Simulation summary

Within r²SCAN+D3(BJ), Ga4Se3S [Cm] is found to have an average nearest-neighbor distance around Se (CN = 3) of 2.447 angstrom.
Sn2Ge2Te3Se [Pm] was studied in rev-vdW-DF2, where its average nearest-neighbor distance around Se (CN = 3) equals 2.635 angstrom and its average nearest-neighbor distance around Te (CN = 3) equals 2.936 angstrom.
Ga6Te4SeS [Cm] was studied in r²SCAN+D3(BJ), where its average nearest-neighbor distance around Se (CN = 3) equals 2.493 angstrom and its average nearest-neighbor distance around S (CN = 3) equals 2.389 angstrom.
Bi4Sb4S6Te3Se3 [Pm] was studied in PBE+D3(BJ), where its average nearest-neighbor distance around Se (CN = 3) equals 2.958 angstrom and its average nearest-neighbor distance around Te (CN = 3) equals 3.060 angstrom.
Within PBE, Ga4TeSeS2 [Pm] is found to have an average nearest-neighbor distance around Se (CN = 3) of 2.492 angstrom and an average nearest-neighbor distance around Te (CN = 3) of 2.655 angstrom.
iridium(IV) selenide (IrSe2) [C2/m] was studied in r²SCAN, where its average nearest-neighbor distance around Se (CN = 3) equals 2.492 angstrom.
Within r²SCAN+D3(BJ), Ga4TeSe2S [Cm] is found to have an average nearest-neighbor distance around Se (CN = 3) of 2.465 angstrom and an average nearest-neighbor distance around Te (CN = 3) of 2.607 angstrom.
Within r²SCAN, Nb2Mo2Se3S3 [Pm] is found to have an average nearest-neighbor distance around Se (CN = 3) of 2.573 angstrom and an average nearest-neighbor distance around S (CN = 3) of 2.480 angstrom.
Within PBE+D3(BJ), Nb3SeS5 [Cm] is found to have an average nearest-neighbor distance around Se (CN = 3) of 2.601 angstrom and an average nearest-neighbor distance around S (CN = 3) of 2.464 angstrom.
Within PBE, Sn3Ge6Se2S4Te3 [Cm] is found to have an average nearest-neighbor distance around Se (CN = 3) of 2.824 angstrom and an average nearest-neighbor distance around S (CN = 3) of 2.661 angstrom.
Within rev-vdW-DF2, Sn2Ge2Se3Te [Pm] is found to have an average nearest-neighbor distance around Se (CN = 3) of 2.703 angstrom.
Bi2Sb2SeSTe4 [Cm] was studied in r²SCAN, where its average nearest-neighbor distance around Se (CN = 3) equals 2.870 angstrom and its average nearest-neighbor distance around S (CN = 3) equals 2.969 angstrom.